Computed values

Formula & Symmetry & Case & Functional & Ionization potential [eV] \\
\hline
K3BN2 & P21/c, no. 14 & (110) surface & r²SCAN & 1.35 \\
Al2TeSe2 & I41md, no. 109 & (110) surface & r²SCAN & 5.62 \\
LiB6C & Amm2 & (010) surface & r2SCAN+rVV10 & 3.96 \\
Ag2MgSiS4 & Pc, no. 7 & (010) surface & r²SCAN & 6.06 \\
Ca2CdP2 & Cmc21, no. 36 & (130) surface & r²SCAN & 3.69 \\
LaCrTeO6 & P-31c & (10-12) surface & r2SCAN+U & 5.19 \\
Y2O2(TeO3) & P21/c, no. 14 & (100) surface & r²SCAN & 6.00 \\
Li2PdO3 & C2/m, no. 12 & (001) surface & r²SCAN & 3.83 \\
HfTi3O8 & P-1 & (010) surface & r2SCAN+rVV10 & 7.78 \\
Na2ReO3 & P63/mcm, no. 193 & (10-12) surface & r²SCAN & 4.30 \\
calcium ferrite-type strontium scandate & - & (100) surface & r²SCAN & 3.51 \\
orthorhombic calcium metagermanate perovskite & - & (012) surface & r²SCAN & 6.84 \\
SrGa2O(BO3)2 & R-3c, no. 167 & (01-18) surface & r2SCAN+rVV10 & 6.64 \\
Na2NiSnO4 & P2/m & (111) surface & r2SCAN+U & 4.77 \\
BPS4 & I222 & (011) surface & r2SCAN+rVV10 & 6.14 \\
Na2CuO2 & Immm, no. 71 & (103) surface & r²SCAN & 3.51 \\
CuGeAsS & Cc & (010) surface & r²SCAN & 5.17 \\
K2Ti4O9 & C2/m & (100) surface & r²SCAN & 4.40 \\
Ag2CdSiSe4 & I-42m & (001) surface & r2SCAN+rVV10 & 5.13 \\
CaMoO3 & Pnma & (110) surface & r2SCAN+U+rVV10 & 5.01 \\
AlVO3 & R-3, no. 148 & (-111) surface & r2SCAN+U+rVV10 & 4.81 \\
Zn3Se2S & Cmc21 & (100) surface & r2SCAN+rVV10 & 6.19 \\
Ba4BiS2 & Cmcm, no. 63 & (130) surface & r2SCAN+rVV10 & 2.45 \\
Ag2CdSnS4 & I-42m, no. 121 & (001) surface & r2SCAN+rVV10 & 5.53 \\
ordered In0.5Al0.5N & Pna21, no. 33 & (100) surface & r2SCAN+rVV10 & 5.43 \\
MgZnSeS & R3m, no. 160 & (11-20) surface & r²SCAN & 6.16 \\
Ba2YInTe5 & Cmc21, no. 36 & (010) surface & r²SCAN & 5.07 \\
La3InO6 & Cmc21, no. 36 & (110) surface & r²SCAN & 5.15 \\
argutite (germanium(IV) oxide) & - & (100) surface & r²SCAN & 8.71 \\
corundum (aluminum(III) oxide) & - & (0001) surface & r2SCAN+rVV10 & 6.64 \\
Tl2Mg3Cl8 & C2/m, no. 12 & (100) surface & r2SCAN+rVV10 & 6.14 \\
chalcopyrite BeGeP2 & - & (110) surface & r²SCAN & 5.64 \\